1. gas-phase silylation ScCp3 + SiH4 → Sc(SiH3)Cp2 + CpH: r2SCAN-D4//ωB97X-D3(BJ) (remark: not checked against measurements) 298 K reaction enthalpy 104.2 kJ mol⁻¹
2. eta2-CuAl: r2SCAN+rVV10//rev-vdW-DF2 (remark: not checked against measurements) harmonic-level free energy change on formation from the elements at 200 °C -0.229 eV/atom, harmonic-level free energy change on formation from the elements at 300 °C -0.228 eV/atom, harmonic-level free energy change on formation from the elements at 400 °C -0.226 eV/atom